{"compound": "bare Ge(100), with buckled dimers (p(2×2))", "system": "S atom (bonded to H and C, and to Ge of the surface) of intact adsorbed EtSH, coverage 0.78 per nm²", "method": "r²SCAN+rVV10", "length of the S–H bond [angstrom]": 1.36, "length of the S–C bond [angstrom]": 1.82, "adsorbate–surface S–Ge bond length [angstrom]": 2.45, "height above the topmost non-hydrogen atom of the adsorbate-free surface [angstrom]": 1.7}